Hf3Pd2Al3 [P-62m]; rev-vdW-DF2 (remark: doubtful: it includes the strain energy of another functional's geometry); E_f -0.5 eV/atom